Simulation summary

According to harmonic transition-state theory on optB88-vdW//rev-vdW-DF2, the reaction CH3CH2I* → CH2CH2I* + H* on W(110) (remark: the same calculation in rev-vdW-DF2 missed its lab check on barriers; further bonds break past the saddle) has a log10 kf(200 °C) in s⁻¹ of 11.7, a log10 kf(300 °C) in s⁻¹ of 11.8, a log10 kf(400 °C) in s⁻¹ of 11.8, a log10 of the backward rate constant in site⁻¹ s⁻¹ at 300 °C and unit coverages of 8.0 and a log10 of the reactive sticking coefficient at 300 °C of 0.0.
According to optB88-vdW//r2SCAN+rVV10, the reaction [CH3O]* + Mo(PhEt)2 → [CH3O]Mo(PhEt)* + PhEt (Mo(PhEt)2 = bis(ethylbenzene)molybdenum) at a full inhibitor layer of trimethoxy(propyl)silane (bound by Si(nPr)(OMe)3 → SiC5H13O2* + CH3O*; 1.7 per nm²), less one molecule per cell, on clean TiN(100) surface (1.78 nm² cell) (remark: not checked against measurements; from a constrained structure, not a true saddle; its electronic state is in doubt) has an energy of the transition state with respect to the separated reactants of 1.36 eV and a transition-state energy relative to the adsorbed state of 2.53 eV.
At the ωB97M-V without VV10//ωB97X-D3(BJ) level, gaseous IrCl2Br2 (name: dibromodichloroiridium) (remark: a ground state's spin is unsure) shows a μ_tot of 0.10 D.
According to PBE0-D3(BJ), the gas-phase reaction In(iBu)3 → InH(iBu)2 + Me2C=CH2 (remark: not checked against measurements) has a Δ‡H at 298 K (one step) of 120.2 kJ/mol and a ΔS^‡ for one step at 298 K, 1 bar of -19 J/(mol K).
According to HSE06, Cl on the N site in wurtzite AlN (charge +1, spin 1/2, about Cs symmetry, nucleus: Al with 3 N at 1.85 to 1.87 Å, 1 Cl at 2.46 Å and 2 Al at 2.59 to 2.60 Å, with the most spin) (remark: the isotropic part lacks core polarization) has a smallest-magnitude principal component of A(²⁷Al) of 247 MHz, an aluminum-27 A-tensor principal value ranked second by magnitude of 247 MHz and a largest-magnitude principal component of A(²⁷Al) of 352 MHz.
According to PBEsol, Ag diffusion along the Σ9 (221)[1-10] symmetric tilt grain boundary in fcc Cu (remark: the same calculation in r2SCAN missed its lab check) has a relative energy of substitutional Ag, referenced to the most stable Ag state there of 0.00 eV, an E(Ag_Cu + V_Cu pair) − E(most stable Ag state there) of 0.13 eV and an interstitial or interstitialcy Ag defect energy, with the most stable Ag state there as zero of 0.88 eV.
According to r2SCAN, a Ga atom (with a share of the trapped electrons; neighbours O at 1.86, 1.88 and 1.89 Å; nearest metal In at 2.74 Å; 1.31 Å from the defect) at an O vacancy holding one H (charge -1; as H on metal; the missing O was bonded to 3 In and 1 Ga; nearest metals Ga at 1.3 Å, In at 1.7 Å, In at 2.6 Å, In at 2.6 Å and In at 3.7 Å) in amorphous In-Ga oxide (In:Ga = 3:1) (remark: not checked against measurements; a learned potential made the glass; metals trap two of the electrons, and in HSE06 such forms are almost never as stable as charge +1; without the cell's charged background, about 0.2 eV higher per unit of positive charge; with the core hole its sign may differ) has an initial-state contribution to the Ga 1s binding energy shift from the average over Ga atoms in the defect-free film of 0.51 eV and an initial-state Ga 1s core-level binding energy shift relative to the same atom in the defect-free structure of 0.41 eV.
According to HSE06, Yb-doped tetragonal (P42/nmc) ZrO2 with Yb on 18.8% of cation sites and compensating vacancies on 4.69% of O sites (stress-free, one quasi-random Zr26Yb6O61 cell) (remark: not checked against measurements; the tetragonal cell is distorted, and is tetragonal only on average; nearer to cubic than to tetragonal) has a short lattice constant of the pseudocubic cell of 5.131 Å, a length of the middle pseudocubic axis of 5.132 Å and a longest pseudocubic lattice constant of 5.138 Å.
According to r2SCAN+rVV10, a gain peak (mostly the O-H stretch of weakly hydrogen-bonded OH bonded to two Al; the higher in wavenumber of 2 such) in the infrared difference spectrum (after less before, reacting groups only, field normal to the surface, 20 cm-1 line width) of the step O-H* + SiMe2(NMe2)2 → O-SiMe2(NMe2)* + HNMe2 on hydroxylated α-Al2O3(0001) slab bearing 15.3 bridging OH per square nanometer of surface (1.4 nm² cell) (remark: such values missed their lab check in r2SCAN+rVV10; the product may have lower forms) has a band position (harmonic approximation) of 3893 1/cm.
At the r2SCAN on r2SCAN+rVV10 geometries level, a Cl atom (in ClSi; bonded to Si, and to Hf of the surface) of reacted SiCl2 (split into ClSi (on Hf and O) and Cl (on Hf)) on hydroxylated monoclinic HfO2(-111) surface (2.3 terminal OH/nm², 2.3 bridging OH/nm²) (coverage 0.76 per nm²) (remark: other products may be lower) shows a ground-state Bader charge of Cl of -0.74 e, a Cl Bader charge (core-hole state, incl. hole charge) of -0.01 e and an increase in the adsorbate's Bader electron population with the core hole (an overestimate of the charge transfer) of 0.23.
At the optB86b-vdW level, a 180°-twisted PtSe2 bilayer with AbC AcB stacking (under a vertical pressure of 1 GPa, sites lettered from the bottom, anions in capitals) (remark: not checked against measurements) shows a calculated VBM–CBM gap of 0.4 eV.
At the DD-PBE0 on HSE06 geometries level, C on the Si site in low quartz (SiO2) (charge -1, spin 1/2, about C1 symmetry, nucleus: O with 1 C at 1.36 Å and 1 Si at 1.63 Å, 1.36 Å from the atom with the most spin, the lower in isotropic coupling's size of 2 such) (remark: this charge is never the stable one) shows an a_iso(¹⁷O) of -7.00 MHz, an electron–nuclear dipolar coupling constant T for ¹⁷O (A∥ = A_iso + 2T) of -18.3 MHz, an electric quadrupole interaction constant eQV_zz/h of O-17 of -9.35 MHz and a Voronoi spin population of the atom of 0.090 electrons.
At the HSE06 level, Br on Se's site in monoclinic As2Se3 in P21/c (on the 4e site with 2 As neighbours at a mean 2.43 Å) shows a nearest-neighbour distance dNN of Br (neighbour: As), charge +1 of 2.41 Å, a Δr(Br) from the lattice site, q = +1 of 0.12 Å, a nearest-neighbour distance dNN of Br (neighbour: As), charge 0 of 2.43 Å, a Δr(Br) from the lattice site, q = 0 of 0.45 Å, a nearest-neighbour distance dNN of Br (neighbour: As), charge -1 of 2.87 Å and a Δr(Br) from the lattice site, q = -1 of 1.07 Å.
According to r2SCAN, an O atom (bonded to 4 In; 3.83 Å from the defect) at an O vacancy holding two H (charge +2; as one H on metal and a hydroxyl; the missing O was bonded to 4 In; nearest metals In at 2.1 Å, In at 2.5 Å, In at 2.8 Å, In at 2.9 Å and In at 3.5 Å) in amorphous In2O3 (remark: such values missed their lab check; a learned potential made the glass) has a ¹⁷O quadrupolar coupling constant C_Q of -1.71 MHz and an EFG asymmetry parameter η of 0.88.
At the RPBE//r2SCAN+rVV10 level, the reaction MoO2Cl2 → MoOCl2* + O* (dissociative adsorption) on Al(111) surface, no adsorbates or surface termination groups (1.10 nm² cell) (remark: not checked against measurements) shows an energy change from the separated reactants to the product, at the best site located of -2.09 eV.
At the RPBE on rescaled r2SCAN geometries level, an interstitial F atom in TaSi2 in P6222, hexagonal (another low site, F next to 2 Si and 1 Ta, 1.16 Å from the nearest ideal Si site) (remark: not checked against measurements) shows an energy relative to the most stable r2SCAN site (F with 1 Si and 2 Ta neighbors) excluding zero-point energy of 0.13 eV.
According to CCSD(T)//ωB97X-D3(BJ), the gas-phase dissociative ionization e⁻ + AlMe2Br → AlMe2 + Br⁺ + 2 e⁻ (remark: not checked against measurements) has a thermochemical threshold Eth(0 K) of 16.24 eV.
According to r2SCAN, TaN in Fm-3m (in tension along [100], other stresses relaxed) (remark: in r2SCAN the structure is unstable, or nearly so, even before it's strained) has a strain energy at 1% tensile strain of 2.3 meV atom⁻¹, a strain energy at 2.5% tensile strain of 13.1 meV atom⁻¹, a strain energy at 5% tensile strain of 45.0 meV atom⁻¹, a strain energy at 7.5% tensile strain of 85.2 meV atom⁻¹, a strain energy at 10% tensile strain of 128.5 meV atom⁻¹ and a strain energy at 11.6% tensile strain of 157.1 meV atom⁻¹.
According to rev-vdW-DF2, the surface reaction CHCHO(ads) + O(ads) → CHCO(ads) + OH(ads) on Rh(211) (remark: this method missed its lab check) has a ΔE‡ from the separately adsorbed reactants of 1.46 eV.
According to B2GP-PLYP-D3(BJ)//ωB97X-D3(BJ), the gas-phase dissociative electron attachment e⁻ + HfMe3 → HfMe2 + CH3⁻ (remark: not checked against measurements; the spin-orbit correction may lower a closed shell slightly too much) has a thermochemical threshold Eth(0 K) of 3.10 eV.
At the rev-vdW-DF2 level, silicon replacing one cobalt atom 4.3 Å beneath the CoSi(100) surface terminated by cobalt and silicon (remark: this method missed its lab check on pure metals; the clean slab may be magnetic) shows a reaction energy for substituting Si for Co, consuming solid Si and forming ferromagnetic solid Co of 2.60 eV.
According to PBEsol + Boltzmann transport with electron-phonon scattering, AgO in P42/mmc, tetragonal (remark: the same calculation in r2SCAN missed its lab check on Hall coefficients for a constant mean free path) has an ordinary Hall coefficient for B ∥ a and ωcτ ≪ 1 at 295 K (RH < 0 for electrons) of -2.01 ×10⁻¹⁰ m³/C, a low-field ordinary Hall coeff. (295 K, B ∥ c, n-type negative) of 1.05 ×10⁻¹⁰ m³/C, a direction-averaged ordinary low-field Hall coefficient RH at 295 K (negative for electrons) of -0.988 ×10⁻¹⁰ m³/C and a Hall mobility μH limited by electron-phonon scattering (T = 295 K, from orientationally averaged quantities) of 1.3 cm²/Vs.
At the ωB97X-D3(BJ) level, gaseous Ni(CO)3(NCMe)⁺ (doublet, cation of: (acetonitrile)tricarbonylnickel) shows an energy of zero-point vibrations of 1.897 eV.
According to LAK on r2SCAN geometries, an O vacancy (charge +1; the missing O was bonded to 1 In and 3 Zn; nearest metals Zn at 1.7 Å, Zn at 2.3 Å, Zn at 2.4 Å, In at 2.6 Å and Zn at 3.3 Å) in amorphous indium zinc oxide with an atomic In:Zn ratio of 1:5 (remark: not checked against measurements; a learned potential made the glass; this form is never the stable one in HSE06) has a root-mean-square width of the entire electron spin resonance spectrum arising from indium, gallium and hydrogen hyperfine interactions of 9.1 mT, an overall ESR hyperfine broadening from In, Ga and H nuclei (standard deviation σ, single dominant nucleus excluded) of 3.8 mT and a spin participation ratio (as a fraction of a cell of about 150 atoms) of 0.057.